{"compound": "monoclinic HfO2", "space_group": "P21/c", "system": "S on O's site next to interstitial Cu, in its lowest form at each charge", "method": "HSE06 hybrid DFT", "remark": "not checked against measurements", "Fermi level above EV at which the stable charge state changes between +1 and -1, for a hydrostatic volume change of -1.5% [eV]": 4.861, "Fermi level above EV at which the stable charge state changes between +1 and -1, for a hydrostatic volume change of +1.5% [eV]": 4.641, "Fermi level above EV at which the stable charge state changes between +1 and -1, with -2% biaxial strain in the (001) plane [eV]": 4.701, "Fermi level above EV at which the stable charge state changes between +1 and -1, with +2% biaxial strain in the (001) plane [eV]": 4.805, "ε(+1/-1) − E_VBM under [100] uniaxial stress at -1% strain [eV]": 4.829, "ε(+1/-1) − E_VBM under [100] uniaxial stress at +1% strain [eV]": 4.642}
{"compound": "HfZrO4", "space_group": "Pc", "system": "C on O's site next to Ta on Hf's site, an ordered alloy, in its lowest form at each charge", "method": "HSE06 hybrid DFT", "remark": "its two charges lie on unlike sites or axes; not checked against measurements", "Fermi level above EV at which the stable charge state changes between -1 and -3, for a hydrostatic volume change of -1.5% [eV]": 5.290, "Fermi level above EV at which the stable charge state changes between -1 and -3, for a hydrostatic volume change of +1.5% [eV]": 5.151, "Fermi level above EV at which the stable charge state changes between -1 and -3, with -2% biaxial strain in the (001) plane [eV]": 5.270, "Fermi level above EV at which the stable charge state changes between -1 and -3, with +2% biaxial strain in the (001) plane [eV]": 5.136, "ε(-1/-3) − E_VBM under [100] uniaxial stress at -1% strain [eV]": 5.216, "ε(-1/-3) − E_VBM under [100] uniaxial stress at +1% strain [eV]": 5.218}
{"compound": "monoclinic ZrO2", "space_group": "P21/c", "system": "Ti on Zr's site next to Y on Zr's site, in its lowest form at each charge", "method": "HSE06 hybrid DFT", "remark": "the pair may not be bound; the supercell may bias an open shell's anisotropy; not checked against measurements", "Fermi level above EV at which the stable charge state changes between -1 and -2, for a hydrostatic volume change of -1.5% [eV]": 4.124, "Fermi level above EV at which the stable charge state changes between -1 and -2, for a hydrostatic volume change of +1.5% [eV]": 4.022, "Fermi level above EV at which the stable charge state changes between -1 and -2, with -2% biaxial strain in the (001) plane [eV]": 4.350, "Fermi level above EV at which the stable charge state changes between -1 and -2, with +2% biaxial strain in the (001) plane [eV]": 3.862, "ε(-1/-2) − E_VBM under [100] uniaxial stress at -1% strain [eV]": 4.113, "ε(-1/-2) − E_VBM under [100] uniaxial stress at +1% strain [eV]": 4.010}
{"compound": "4H-SiC", "system": "Be substituting for Si next to Sc substituting for Si, lowest-energy configuration for each charge state", "method": "HSE06 hybrid DFT", "remark": "not checked against measurements", "Fermi level above EV at which the stable charge state changes between 0 and -1, for a hydrostatic volume change of -1.5% [eV]": 0.383, "Fermi level above EV at which the stable charge state changes between 0 and -1, for a hydrostatic volume change of +1.5% [eV]": 0.521, "defect level E(0/-1) − Ev in the most stable orientation, uniaxially stressed along [100] to -1% strain [eV]": 0.299, "defect level E(0/-1) − Ev in the most stable orientation, uniaxially stressed along [100] to +1% strain [eV]": 0.396}
{"compound": "α-Al2O3", "space_group": "R-3c", "system": "C on Al's site next to Si on Al's site, in its lowest form at each charge", "method": "HSE06 hybrid DFT", "remark": "the supercell may bias an open shell's anisotropy; not checked against measurements", "Fermi level above EV at which the stable charge state changes between +1 and 0, for a hydrostatic volume change of -1.5% [eV]": 4.758, "Fermi level above EV at which the stable charge state changes between +1 and 0, for a hydrostatic volume change of +1.5% [eV]": 4.712, "Fermi level above EV at which the stable charge state changes between +1 and 0, with -2% biaxial strain in the (001) plane [eV]": 4.878, "ε(+1/0) − E_VBM under [100] uniaxial stress at -1% strain [eV]": 4.759, "ε(+1/0) − E_VBM under [100] uniaxial stress at +1% strain [eV]": 4.674}